First-principles data

| crystal | case | theory | shortest As-Cl distance (center to ligand) [Å] | longest As-Cl distance (center to ligand) [Å] | As-S distance [Å] | Cl-As-Cl angle [degrees] | smallest Cl-As-S angle [degrees] | largest Cl-As-S angle [degrees] |
|---|---|---|---|---|---|---|---|---|
| gaseous AsCl2(SH) | name: dichloro(sulfanyl)arsine | ωB97X-D3(BJ) | 2.161 | 2.173 | 2.212 | 98 | 95 | 101 |